First-principles data

Q: What does HSE06 give for TaCo3Al2 (P4/mmm) (remark: doubtful: it includes the strain energy of another functional's geometry)?
A: The enthalpy of formation is -0.27 eV per atom.

Q: What does LDA give for CaTl2Bi2 (P63/mmc)?
A: The enthalpy of formation is -0.20 eV per atom.